Simulation summary

compound & theory & remark & rate constant k_ex(25 °C) per path for exchange with a surface atom [s⁻¹] & rate constant k_ex(100 °C) per path for exchange with a surface atom [s⁻¹] & rate constant k_ex(250 °C) per path for exchange with a surface atom [s⁻¹] & rate constant k_ex(400 °C) per path for exchange with a surface atom [s⁻¹] \\
\hline
a single Mo adatom on Cu(111) with Mn in a quarter of its top layer & transition-state theory on RPBE with PBEsol's prefactor & not checked against measurements; functionals disagree on its spin; the added element's arrangement is assumed; the prefactor is assumed, and may be tenfold off & 2.7e-06 & 0.012 & 170 & 35000 \\
single W adatom on Ru(0001) with Mg in a quarter of its top layer & transition-state theory on RPBE with PBEsol's prefactor & not checked against measurements; the added element's arrangement is assumed; the prefactor is assumed, and may be tenfold off & 1.4e-35 & 4.7e-26 & 3.4e-15 & 3.5e-09 \\
a single Al adatom on Au(111) under 1.5% of biaxial compression & transition-state theory on r²SCAN+rVV10 & not checked against measurements; the prefactor is assumed, and may be tenfold off & 2e+08 & 1.4e+09 & 1.3e+10 & 4.6e+10 \\